Simulation summary

transition-state theory on RPBE with r2SCAN+rVV10's prefactor predicts that Cu on Ru(0001)-supported pseudomorphic bilayer Pt (one adatom) (remark: not checked against measurements; the added element's arrangement is assumed) has a site-to-site jump frequency per path along the easiest direction at 25 °C of 1.2e+10 s⁻¹, a site-to-site jump frequency per path along the easiest direction at 100 °C of 3.5e+10 s⁻¹ and a site-to-site jump frequency per path along the easiest direction at 250 °C of 1.2e+11 s⁻¹.